Task: estimate the r2SCAN+rVV10 on rev-vdW-DF2 geometries result for an ordered monolayer of C6H6O (R-OH → RO* + ½ H2, R = phenyl) on bare Al(111) surface (3.63 molecules per square nanometre, with 1 in the computational cell) (remark: not checked against measurements).
Answer: work function of the unfunctionalized surface 4.17 eV

Task: estimate the optB88-vdW on rev-vdW-DF2 geometries result for an ordered monolayer of the alkyne C6H10 (R-C≡CH → RCC* + ½ H2, R = butyl) on bare Ir(111) surface (3.93 molecules per square nanometre, with 1 in the computational cell) (remark: not checked against measurements; noisy by about 0.05 eV).
Answer: work function of the unfunctionalized surface 5.77 eV

Task: estimate the optB88-vdW on rev-vdW-DF2 geometries result for an ordered monolayer of the alcohol C12H26O (R-OH → RO* + ½ H2, R = dodecyl) on bare Au(111) surface (3.92 molecules per square nanometre, with 2 in the computational cell) (remark: not checked against measurements; noisy by about 0.05 eV; without the herringbone reconstruction).
Answer: work function of the unfunctionalized surface 5.51 eV